{"compound": "trigonal GeBi3SbTe7", "space_group": "P3m1", "system": "under 2 GPa pressure", "method": "GLLB-SC", "m_e* [m₀]": 0.13}